Calculated properties

the gas-phase reaction ZnCl(O2CH) → ZnCl + O2CH by ωB97M-V//PBE0-D3(BJ) (remark: not checked against measurements) => bond dissociation enthalpy at 298 K 431.9 kJ mol⁻¹, ΔG (298 K, 1 bar) 383 kJ mol⁻¹, ΔG (500 K, 1 bar) 348 kJ mol⁻¹, ΔG (700 K, 1 bar) 313 kJ mol⁻¹
gas-phase reaction SiF3(OEt) → SiF2(OEt) + F by CCSD(T)//PBE0-D3(BJ) => bond dissociation enthalpy at 298 K 688.4 kJ mol⁻¹